First-principles data

InAl₅ in C2/m; r2SCAN meta-GGA; cell volume per atom: 17.7 Å³/atom